Calculated properties

[DFT-HSE06] h-BN (P63/mmc), C on N's site next to C on N's site, at the measured lattice, charge +1, spin 1/2, about C2v symmetry, nucleus: N with 3 B at 1.42 to 1.46 Å, 2.56 Å from the atom with the most spin: atomic p spin population ρp (PAW sphere) = 0.088 electrons
[DFT-HSE06] InGaZnO4 (P2/m), W on Ga's site, Ga and Zn ordered in rows, charge +2, spin 1/2, about Cs symmetry, nucleus: O with 1 W at 1.86 Å and 2 Zn at 2.06 Å, 1.86 Å from the atom with the most spin (remark: sensitive to the k-mesh): atomic p spin population ρp (PAW sphere) = 0.037 electrons
[DFT-HSE06] B1 MgO, Pt substitutional on Mg (Pt_Mg), charge +1, spin 1/2, about D4h symmetry, nucleus: O with 1 Pt at 2.06 Å and 5 Mg at 2.13 to 2.18 Å, 2.06 Å from the atom with the most spin, mean of 4 alike: atomic p spin population ρp (PAW sphere) = 0.008 electrons
[DFT-HSE06] cubic Y2O3 (Ia-3), Co on Y's site, charge +2, spin 3, on the Y site with 6 O at a mean 2.28 Å, about C1 symmetry, nucleus: O with 1 Co at 1.85 Å and 3 Y at 2.47 to 2.59 Å, 1.85 Å from the atom with the most spin (remark: a lower, rearranged state exists): atomic p spin population ρp (PAW sphere) = 0.353 electrons